DFT results

- B1 ZnO, (001)-oriented surface, 14.9 Å film: HSE06@PBE electron affinity 3.96 eV; vs experiment: ZnO (P63mc): electron affinity = 4.45 eV
- rhombohedral Bi2Se3 [R-3m], sheet, 1 layer: r2SCAN+rVV10 electron affinity 4.96 eV
- Hf₄Zr₂Se₇S₅, two-dimensional crystal: PBEsol electron affinity 5.18 eV
- ordered Si₀.₅Ge₀.₅ [No. 166], (0001)-oriented surface, 6.5 Å film, hydrogen-capped: PBE electron affinity 3.50 eV
- Cd₂ZnS₂Se [No. 119], (100)-oriented surface, 4.1 Å film: PBE0@PBE electron affinity 2.99 eV
- GaAl₄P₃As₂ [No. 44], (100)-oriented surface, 7.9 Å film: PBE0@PBE electron affinity 3.65 eV
- cinnabar CdTe [P3121], (10-10) surface, 17.0 Å film: PBEsol electron affinity 4.11 eV; vs experiment: CdTe (F-43m): electron affinity = 4.28 eV (p-type)
- SnSSe [No. 11], two-dimensional crystal, 1 layer: HSE06@PBE electron affinity 4.96 eV
- HT-clinoenstatite MgSiO₃, (001)-oriented surface, 7.4 Å film: PBEsol electron affinity 2.87 eV
- Ti₂NCl [No. 187], (11-20)-oriented surface, 4.5 Å film: PBE electron affinity 4.10 eV
- ordered Bi₂S₁.₅Se₁.₅, two-dimensional crystal: r2SCAN+rVV10 electron affinity 4.29 eV
- CdZn₄S₄Se [No. 160], (11-20)-oriented surface, 7.8 Å film: PBEsol electron affinity 3.88 eV
- PbF2 [Fm-3m], (111) surface, 13.6 Å film: LDA electron affinity 2.76 eV
- MgZnO2 [P4/mmm], (110) surface, 4.3 Å film: PBE electron affinity 3.44 eV
- skippenite (Bi2Se2Te) [R-3m], sheet, 2 layers: PBEsol+D3(BJ) electron affinity 4.65 eV
- HfTiO4 [Pmn21], (100) surface, 7.8 Å film: vdW-DF-cx electron affinity 3.56 eV